Task: estimate the DFT-r2SCAN result for a Ga atom (bonded to 4 O; 3.77 Å from the defect) at an O vacancy (charge +2; the missing O was bonded to 1 In, 1 Ga and 2 Zn; nearest metals Ga at 2.4 Å, In at 2.5 Å, Zn at 2.5 Å, Zn at 2.8 Å and Ga at 3.2 Å) in a-InGaZnO₄ at a low density of 5.53 g/cm³ (remark: such values missed their lab check; a learned potential made the glass).
Answer: ⁷¹Ga NMR quadrupolar coupling parameter C_Q 22.0 MHz and quadrupolar asymmetry parameter η_Q 0.52